Ce$_{2}$Si$_{7}$ (space group Cmmm), (110) facet, 11.4 Å thick film | MACE-MPA-0 (machine-learned potential) | surface energy σ: 1.0 J m-2
Si$_{2}$CGe (space group C2), (100) facet, 12.0 Å thick film | DFT-r2SCAN | surface energy σ: 1.2 J m-2
KHBr2 (space group I4/mcm), (100) surface, 3.6 Å film | DFT (LDA) (remark: doubtful: it includes the strain energy of another functional's geometry) | surface energy σ: 0.2 J m-2
PdNbSi (space group Pnma), (010) facet, 9.4 Å thick film | r2SCAN+D3(BJ)-ATM | surface energy σ: 2.7 J m-2
KGeTe$_{3}$ (space group P$\bar{1}$), (001) facet, 6.5 Å thick film | DFT-r2SCAN | surface energy σ: 0.3 J m-2
Pd$_{4}$Ge (space group Cmmm), (100) facet, 6.0 Å thick film | PET-MAD-S 1.6 (machine-learned potential) | surface energy σ: 1.4 J m-2
Cd$_{2}$KF$_{5}$ (space group Immm), (100) facet, 5.2 Å thick film | SevenNet-0 (machine-learned potential) | surface energy σ: 0.4 J m-2
Ca$_{2}$AsH (space group P4/nmm), (100) facet, 6.5 Å thick film | DFT-PBEsol | surface energy σ: 0.7 J m-2
ordered In$_{0.5}$Ga$_{0.5}$As (space group P$\bar{4}$m2), (100) facet, 14.5 Å thick film | PET-MAD-S 1.6 (machine-learned potential) | surface energy σ: 0.6 J m-2
Sn$_{3}$Au$_{2}$ (space group R$\bar{3}$c), (10$\bar{1}$1) facet, 5.9 Å thick film | PET-MAD-S 1.6 (machine-learned potential) | surface energy σ: 0.5 J m-2
AgCsTeCl$_{6}$ (space group P312), (11$\bar{2}$0) facet, 6.9 Å thick film | DFT-HSE06 (remark: doubtful: it includes the strain energy of another functional's geometry) | surface energy σ: 0.1 J m-2
RhLaBa$_{2}$ (space group P4/nmm), (100) facet, 8.2 Å thick film | DFT-HSE06 (remark: doubtful: it includes the strain energy of another functional's geometry) | surface energy σ: 0.5 J m-2